Simulation summary

formula; space group; system; theory; remark; electron effective mass [m_e]; experimental value
zinc tin oxide (ZnSnO2); No. 99; -; PBE+D3(BJ); doubtful; 0.32; -
titanium orthosilicate; No. 186; -; GGA-PBEsol; -; 2.82; -
cubic strontium zirconium oxide; No. 221; at 2.5 GPa; DFT-LDA; -; 0.47; -
scandium orthotantalate; No. 36; -; r²SCAN; doubtful; 2.09; -
strontium zinc fluoride (SrZnF4); No. 36; on the lattice of BaZnF4; r²SCAN; -; 0.53; -
lanthanum lutetium oxide; No. 156; -; GGA-PBE; -; 2.04; -
lithium gold fluoride (Li4AuF5); No. 166; -; GGA-PBE; -; 2.15; -
beta-Si3N4; P63/m; +2% biaxial strain in the (0001) plane; GGA-PBE; -; 0.73; Si3N4 (amorphous): electron mass = 0.5 m_e (film, approximate value)
Mg4PbSiO8; No. 216; +1% biaxial strain in the (111) plane; GGA-PBEsol; -; 0.24; -
Sr3PCl3; Pm-3m; -; PBE+D3; -; 0.42; -
Ge2PBr; -; sheet, +2% biaxial strain in its plane; GGA-PBEsol; -; 0.18; -
wurtzite cuprous chloride; No. 186; -1.6% uniaxial strain along [1-100]; revPBE; -; 0.29; unstrained CuCl (phase not stated): electron mass = 0.43 m_e (weighted average over directions)
zirconium titanium oxide (ZrTi3O8); No. 71; -1% biaxial strain in the (001) plane; GGA-PBEsol; -; 0.93; -
Sc2AlBN4; Cm; -; AM05; doubtful; 0.77; -
m-hafnium dioxide; -; +1% biaxial strain in the (010) plane, other dimensions held; DFT-LDA; -; 1.47; -
magnesium zinc selenide (Mg3ZnSe4); No. 65; -; GGA-PBE; -; 0.27; -
lithium zinc orthophosphate; No. 62; -; GGA-PBEsol; -; 0.45; -
Ge2TeSe; -; freestanding sheet, +2% uniaxial strain along a shortest lattice vector, other dimensions held; GGA-PBE; doubtful: the k-points may have missed a band edge, or a crossing of bands; 0.29; -
calcium hafnium lead oxide (Ca2HfPbO6); No. 123; -; GGA-PBEsol; -; 0.23; -
Zn8S5Se3; No. 156; -1% uniaxial strain along [1-100]; r²SCAN; -; 0.17; -
GaBO2S; Ima2; +2.4% shear strain between [010] and [001]; GGA-PBE; -; 0.36; -
calcium aluminum hafnium oxide (CaAl2HfO6); No. 44; -; revPBE; -; 1.18; -
barium calcium titanium oxide (BaCaTi2O6); No. 225; -1.5% biaxial strain in the (111) plane; vdW-DF-cx; doubtful: the result may have an error that comes from the set-up or the analysis; 0.55; -
lead zinc telluride (PbZnTe2); No. 186; -; GGA-PBE; -; 0.22; -
AlB3N4; No. 25; at 2 GPa; DFT-LDA; doubtful; 0.69; -
caesium bismuthide; No. 225; at 2 GPa; GGA-PBEsol; -; 0.37; -
Zr3Ge3N8; No. 44; -1% uniaxial strain along [001]; GGA-PBE; -; 0.25; -
In6Se5S; -; freestanding sheet, +2% biaxial strain in its plane; GGA-PBE; -; 0.18; -
rubidium lanthanum gold oxide (RbLaAu4O8); No. 82; -2.4% biaxial strain in the (001) plane; WC; doubtful: the k-points may have missed a band edge, or a crossing of bands; 1.17; -
HSe; No. 92; -; r2SCAN+D3(BJ); -; 0.89; -
calcium zinc oxide (Ca3Zn2O5); No. 166; -; GGA-PBEsol; -; 0.35; -
Ag2PdBr4; P4/mmm; -; RPBE; -; 0.75; -